First-principles data

* a-ZrO2/a-Al2O3 interface with a nearby oxygen vacancy, 5.4 Å into the amorphous ZrO2 from interface 1, total charge 0, reaction: the O vacancy + H2 → 2 H on its cations: DFT (r2SCAN) (remark: one path at one site in one model; the H2 is bound to the site; a doubtful saddle; no saddle lies above both ends; more than one step, with one saddle converged; not checked against measurements) ΔETS vs. neutral site + H2(g) 0.07 eV
* decomposition of surface-bound CH3CH(CH3)OH to surface-bound CH3CH(CH3)O and H on Rh(111) with 3.0 coadsorbed PF3 per nm², 1.01 nm² cell: r2SCAN+rVV10//rev-vdW-DF2 (remark: the same calculation in rev-vdW-DF2 missed its lab check on clean surfaces' barriers; the slab's lower magnetic state isn't used) activation energy from the adsorbed reactant 0.92 eV, transition-state energy relative to that on the clean surface, both referenced to the gas phase -0.07 eV
* surface step H2* → 2 H* over Al-terminated Al3Ti(110) carrying 17.1 Al per nm², 1.4 nm² cell: RPBE//rev-vdW-DF2 (remark: DFT didn't follow the whole path) activation energy from the adsorbed reactant 1.16 eV, reverse reaction barrier with respect to separately adsorbed products 0.84 eV, ETS relative to the gas-phase reactant 1.17 eV
* La2O3 (P-3m1), A-type structure, in tension along [2-1-10], other stresses relaxed: DFT (PBEsol) true stress at 1% elongation 0.90 GPa, true stress at 2.5% elongation 2.29 GPa, true stress at 5% elongation 4.42 GPa
* O vacancy with added 2 H near the interface of amorphous Al2O3 on ZnO(11-20), 0.5 Å into the ZnO from interface 1: DFT (r2SCAN) (remark: one site in one model; this method missed its lab check) O-H bond length, charge state +2 1.009 Å, harmonic-approximation O-H stretch wavenumber ν̃ at q = +2 2871 cm-1, anharmonic oxygen-hydrogen stretching wavenumber, charge +2 2380 cm-1, harmonic ω(O-D) at charge state +2 2090 cm-1, O-D local vibrational mode (LVM) frequency with anharmonic correction, charge state +2 1843 cm-1
* CoSi(001)/TaN(111)/CoSi(001) junction with B20 CoSi leads and 7 atomic planes of Ta-terminated rock-salt TaN, listed from the bottom up, matched at 5:12:5 surface cells, strained by up to 2.7%, each crystal's close-packed rows turned from the last one's by 7° then 7°: DFT (r2SCAN) (remark: this method missed its lab check; an idealized interface) work of adhesion at the bottom CoSi/TaN interface 4.28 J/m2
* the reaction CH2NH2* → CH2* + NH2* on Sc/Si-terminated ScSi(010) (axes c < a < b): rev-vdW-DF2 (remark: not checked against measurements) reaction energy for separately adsorbed reactants and products -0.59 eV
* clean Mo(110) surface, Hf atom (bonded to 4 N) of intact adsorbed Hf(NEt2)4, coverage 0.65 per nm²: r2SCAN+rVV10 minimum Hf–N bond length 2.11 Å, longest Hf-N bond distance 2.21 Å, Δz above the uppermost heavy atom of the adsorbate-free surface 2.7 Å
* amorphous In-Ga-Zn oxide (In:Ga:Zn = 3:2:1), Zn atom (bonded to 5 O; 3.68 Å from the defect) at an O vacancy (charge +2; the missing O was bonded to 2 In, 1 Ga and 1 Zn; nearest metals In at 2.4 Å, In at 2.5 Å, Ga at 2.6 Å, Zn at 2.9 Å and Zn at 3.0 Å): DFT (r2SCAN) (remark: not checked against measurements; a learned potential made the glass; without the cell's charged background, about 0.2 eV higher per unit of positive charge; with the core hole its sign may differ) Zn 1s BE shift (initial state only) vs. mean Zn BE of the defect-free film -0.01 eV, initial-state chemical shift of the Zn 1s XPS binding energy from the same atom's defect-free value 0.03 eV
* cubic Y2O3 (Ia-3), aluminum dopant on an yttrium site adjacent to a native oxygen interstitial (Al_Y–O_i), charge -2, on the Y site with 6 O at 2.25 to 2.33 Å, atom: Y with 7 O at 2.22 to 2.52 Å, 2.2 Å from the defect: PBEsol ΔSCF on r2SCAN geometries (remark: such values missed their lab check, which had only other elements) Y 3d core-level shift relative to the same site in the perfect crystal -0.47 eV, Y 3d core-level binding energy shift relative to the average over Y sites in the perfect crystal -0.49 eV
* amorphous multicomponent oxide with In, Ga and Zn cations in a mole ratio of 2:3:1, O atom (of a hydroxyl; neighbours Ga at 1.91 Å (which has 4 O), In at 2.25 Å (5 O), Zn at 2.45 Å (5 O); H at 0.982 Å; 0.98 Å from the defect) at interstitial H (charge +1; as a hydroxyl; nearest metals Ga at 2.5 Å, In at 2.7 Å, In at 2.9 Å, Zn at 3.1 Å and Ga at 3.1 Å): r2SCAN with a full core hole (remark: such values missed their lab check; a learned potential made the glass) O K-edge XAS onset shift vs. the same atom in the defect-free structure 2.04 eV, O K-edge NEXAFS centroid shift referenced to the same atom without the defect 0.99 eV
* beta-Si3N4, carbon dopant on a silicon site adjacent to a hafnium dopant on a silicon site (C_Si–Hf_Si), charge -3, spin 1/2, about C1 symmetry, nucleus: N with 1 C at 1.42 Å and 2 Si at 1.70 to 1.72 Å, 1.42 Å from the atom with the most spin: r2SCAN on HSE06 geometries (remark: in a test radical the isotropic part was over 25% off the all-electron value) ¹⁴N isotropic hyperfine coupling constant 7.38 MHz, ¹⁴N anisotropic hyperfine constant b (A∥ = a + 2b) 2.19 MHz
* bare MgO(100), reaction ZnEt2 → ZnEt* + Et* (dissociative adsorption), 1.41 nm² cell: rev-vdW-DF2//r2SCAN+rVV10 (remark: not checked against measurements) reactant adsorption energy (negative if bound) -0.62 eV
* alpha-quartz SiO2 (P3221), boron dopant on a silicon site adjacent to copper in an interstitial position (B_Si–Cu_i), charge 0, atom: Cu with 4 O at 2.00 to 2.41 Å and 1 B at 2.59 Å, part of the defect: PBEsol ΔSCF on r2SCAN geometries (remark: such values missed their lab check, which had only other elements) Cu 2p BE shift referenced to the Cu_i defect with charge +1 -1.57 eV
* non-crystalline In-Ga oxide of metal composition In:Ga = 1:5, O atom (neighbours Ga at 1.85 Å (which has 4 O), Ga at 1.86 Å (4 O), In at 2.18 Å (6 O)), defect-free, quenched sample 6, 1 eV broadening, energy scale calibrated to ZnO's measured peak: r2SCAN with a full core hole (remark: such values missed their lab check; a learned potential made the glass) O K-edge absorption onset at a cross section of 0.25 Mb 532.30 eV, center of gravity of the O K-edge absorption from 528 to 548 eV 538.49 eV, O K-edge XAS peak position (1st of 3 peaks) 534.2 eV, E_peak (O K-edge XAS, 2nd of 3 peaks) 536.6 eV, oxygen K-edge NEXAFS peak position (3rd peak out of 3) 544.7 eV
* non-crystalline Ga-Zn oxide of metal composition Ga:Zn = 2:1, O atom (bonded to 1 Ga and 2 Zn; 3.35 Å from the defect) at interstitial H (charge +1; as a hydroxyl; nearest metals Ga at 2.4 Å, Zn at 2.5 Å, Ga at 2.6 Å, Ga at 3.0 Å and Ga at 3.1 Å): LAK on r2SCAN geometries (remark: such values missed their lab check; a learned potential made the glass; the sign means little, as η is near 1) electric quadrupole coupling constant C_Q of the O-17 nucleus 4.65 MHz
* GaN, iron dopant on a gallium site adjacent to a tin dopant on a gallium site (Fe_Ga–Sn_Ga), charge 0, spin 2, about Cs symmetry: hybrid DFT (HSE06) combined contribution of all iron atoms to the net spin magnetisation 3.64 electrons, combined contribution of all gallium atoms to the net spin magnetisation 0.07 electrons, combined contribution of all nitrogen atoms to the net spin magnetisation 0.29 electrons, combined contribution of all tin atoms to the net spin magnetisation 0.00 electrons
* ZrSiO4 (I41/amd), fluorine dopant on an oxygen site adjacent to hydrogen in an interstitial position (F_O–H_i), charge +1, spin 1/2, about C1 symmetry: PBEsol on HSE06 geometries (remark: this charge is never the stable one) combined contribution of all fluorine atoms to the net spin magnetisation 0.03 electrons, combined contribution of all hydrogen atoms to the net spin magnetisation 0.01 electrons, combined contribution of all oxygen atoms to the net spin magnetisation 0.19 electrons, combined contribution of all silicon atoms to the net spin magnetisation 0.03 electrons, combined contribution of all zirconium atoms to the net spin magnetisation 0.74 electrons
* hydrolysis of the Si–N bond in the silicon nitride cluster model Si(OH)3-NHSiH3 by water in aqueous solution, 2 further explicit waters, in pure water, associative path: PBE0-D3(BJ)/SMD//B3LYP-D4 (remark: this method missed its lab check; ωB97M-V's Si-N barriers are far below those from measured etch rates) activation free energy at 25 °C (largest rise from the reactants or any earlier minimum) 85.3 kJ mol⁻¹, log10 of the per-bond transition state theory rate in s⁻¹ at 25 °C in pure H2O -2.1
* cyclo[CH2CH2CHCHCH] adsorbed on Al-terminated D0₂₃-ZrAl3(110): RPBE//rev-vdW-DF2 (remark: the same calculation in rev-vdW-DF2 missed its lab check) energy of formation from CH4(g) and H2(g) 5.62 eV
* bare Ta(110), surface Ta atom (bonded to H and 10 Ta, and to C of the adsorbate; 0.1 Å above the adsorbate-free surface's top heavy atom; one of 5 alike) beside reacted AlMe3 (split into C2H5Al (on Ta), H (on Ta) and CH3 (on Ta)), coverage 0.81 per nm²: r2SCAN ΔSCF on r2SCAN+rVV10 geometries (remark: its lab check passed, but had no case like this; other products may be lower) BE(Ta 4f7/2) relative to the Fermi edge with single-line experimental calibration 22.03 eV, Ta 4f7/2 binding energy shift relative to the substrate peak 0.47 eV, initial-state contribution to the Ta 4f7/2 core-level shift relative to the substrate peak 0.55 eV, final-state (screening) contribution to the Ta 4f7/2 binding energy shift from the substrate line -0.08 eV
* monoclinic ZrO2, magnesium dopant on a zirconium site adjacent to an yttrium dopant on a zirconium site (Mg_Zr–Y_Zr), in its lowest form at each charge: DD-r2SCAN (remark: its two charges lie on unlike sites or axes; not checked against measurements) trap level Et − Ev (0/−) 1.44 eV, pressure coefficient of ε(0/-1) − EV 3 meV/GPa, d[EC − ε(0/-1)]/dP -1 meV/GPa
* GaAs, silicon dopant on an arsenic site adjacent to the arsenic vacancy (Si_As–V_As), net spin 0 μB at charge +2 and 1 μB at charge +1: DFT (r2SCAN) (remark: one charge is never the lowest (negative U)) generalized coordinate change ΔQ, charge states +2/+1 5.40 amu^½ Å, maximum atomic displacement between charge states +2 and +1 0.55 Å
* reaction Ir(cod)(Cp)* → Ir(cyclo[CCH2CH2CHCHCH2CH2CH])(Cp)* + H* on Ir(211) precovered with 7.7 NH per nm², 1.82 nm² cell, cod: 1,5-cyclooctadiene: rev-vdW-DF2 (remark: this method missed its lab check on clean surfaces' barriers; the clean surface was searched harder than the layer; it binds differently on the clean surface) transition-state energy relative to that on the clean surface, both referenced to the gas phase 2.93 eV